## rhombohedral Cs₃Cu₃As₂ (R-3m, No. 166)
r2SCAN+rVV10 results
calculated energy band gap: 1.45 eV

## NaLa5Se8 (I-4)
r2SCAN+rVV10 results
calculated energy band gap: 1.99 eV

## Ba2ErCu3O7 (Pmmm)
r²SCAN results
remark: 4f levels left out
calculated energy band gap: 0.00 eV

## tetragonal Ca₂CoC (I-42d, No. 122)
HSE06 results
calculated energy band gap: 0.31 eV

## (NH3OH)2SiF6·2H2O (C2/c)
HSE06 results
calculated energy band gap: 8.56 eV

## cubic K₂PrIO₆ (Fm-3m, No. 225)
HSE06 results
remark: 4f levels left out
calculated energy band gap: 4.23 eV

## monoclinic Ag₃PO₄ (C2/c, No. 15)
HSE06 results
calculated energy band gap: 1.77 eV

## monoclinic Ac₂AlVO₆ (C2/m, No. 12)
HSE06 results
calculated energy band gap: 2.69 eV